Computed values

Ni2AlP [P21/c, no. 14], (001) surface, 7.8 Å thick by vdW-DF3-opt1 → vacuum work function 4.8 eV
Sc4BBi2 [I4/mmm, no. 139], (001) surface, 22.4 Å thick by GGA-PBEsol → vacuum work function 3.1 eV
SrPd2Ge2 [I4/mmm, no. 139], (100) surface, 6.6 Å thick by optB88-vdW → vacuum work function 3.8 eV
Ti3CN2 [P4/nmm, no. 129], (100) surface, 7.5 Å thick by HSE12s → vacuum work function 3.2 eV
MgLaPd [P-62m, no. 189], (10-10) surface, 6.6 Å thick by HSE → vacuum work function 2.7 eV
PtAg5, (10-10) slab, film thickness ca. 13 Å, Miller–Bravais indices {11-20} in the hexagonal parent, Hg substitution at the outermost Ag positions by r²SCAN → vacuum work function 4.2 eV
RuIr2Co [P4/mmm, no. 123], (110) surface, 7.5 Å thick by optPBE-vdW → vacuum work function 5.4 eV
PbTe, (11-20) slab, ~11 Å thick by r²SCAN → vacuum work function 4.4 eV
YRhPO [P4/nmm, no. 129], (100) surface, 7.8 Å thick by MS-B86bl → vacuum work function 3.9 eV
Pt5In [C2/m, no. 12], (100) surface, 9.2 Å thick by HSE → vacuum work function 5.3 eV
MgGa [Cmcm], (010) surface, 9.8 Å film by GGA-PBEsol → vacuum work function 3.7 eV
Rh2Au3Zn4 [P-3m1, no. 164], (10-10) surface, 3.7 Å thick by vdW-DF3-opt1 (remark: doubtful) → vacuum work function 4.9 eV
PdNi, (11-20) slab, ~8 Å thick by r²SCAN → vacuum work function 4.6 eV
La3CoAl3Si2, (10-10) slab, roughly 12 angstroms thick, using the ordered phase's crystallographic axes, outermost lanthanum atoms replaced by yttrium by r²SCAN → vacuum work function 3.2 eV
Pd8AuIn2 [Immm, no. 71], (001) surface, 12.0 Å thick by HISS → vacuum work function 4.7 eV
MoMnAs, (110) film, about 8 Å thick (on the ordered crystal's own axes), with Ti for the outermost Mn by HSE → vacuum work function 3.5 eV
MgMn2Rh3 [P4/mmm, no. 123], (110) surface, 8.5 Å thick by r²SCAN → vacuum work function 4.4 eV
Hf2RuAu6 [C2/m, no. 12], (001) surface, 18.5 Å thick by GGA-PBEsol → vacuum work function 4.6 eV
SrMnSb2 [P4/nmm, no. 129], (101) surface, 4.1 Å thick by HSEsol (remark: not the ground state; doubtful) → vacuum work function 3.8 eV
SrCa4Mg, (110) slab, roughly 8 angstroms thick, using the ordered phase's crystallographic axes, outermost calcium atoms replaced by lanthanum by HSE → vacuum work function 2.8 eV
Pd2AsTe [P21/c, no. 14], (010) surface, 6.4 Å thick by GGA-PBEsol → vacuum work function 4.9 eV
Ga2S2Te, arsenic-on-tellurium substitution in a sheet, on 1 of 12 sublattice sites by HSE (remark: doubtful) → vacuum work function 5.3 eV
UFeSi [Pnma, no. 62], (010) surface, 5.8 Å thick by GGA-PBEsol → vacuum work function 4.0 eV
LaRhGa [P4/nmm, no. 129], (100) surface, 6.4 Å thick by HSE → vacuum work function 3.0 eV
Hf3Zr2CN4 [I4mm, no. 107], (110) surface, 4.5 Å thick by GGA-PBEsol → vacuum work function 2.9 eV
ordered Hf0.8Ti0.2N [I4/m, no. 87], (110) surface, 5.0 Å thick by HSE → vacuum work function 2.7 eV
Ag5Sn [Cmmm, no. 65], (100) surface, 4.2 Å thick by HSE → vacuum work function 4.1 eV
CaPdMnGe2 [I-4m2], (100) surface, 6.2 Å film by r²SCAN → vacuum work function 3.8 eV
WMoCr, (100) slab, thickness: approx. 9 Å, indexing: ordered cell by HSE → vacuum work function 3.9 eV
Hf6ZnSn2, (10-10) slab, roughly 13 angstroms thick, using the ordered phase's crystallographic axes, outermost tin atoms replaced by indium by r²SCAN → vacuum work function 4.1 eV
TiPt2Zn2 [C2/m, no. 12], (001) surface, 4.4 Å thick by LDA → vacuum work function 4.4 eV
Ba4PtP [C2/c, no. 15], (001) surface, 12.7 Å thick by HSE → vacuum work function 2.3 eV